formula	symmetry	functional	result
triclinic KMn(HSO₄)(SO₄)·2H₂O	No. 1	r2SCAN+U	effective density of valence states at 300 K 7.4e+20 per cm³; distance to the next valence band of its spin 0.01 eV; distance to the valence top of the other spin 1.25 eV
monoclinic Na₂NiInO₄	No. 10	r2SCAN+U	net magnetic moment 0.1 μB per atom
C6H6O2S	P21/c	r2SCAN+rVV10	distance to the next valence band 0.00 eV
tetragonal Cs₂BaTa₂O₇	No. 139	DFT (r2SCAN)	volume 17 Å³ per atom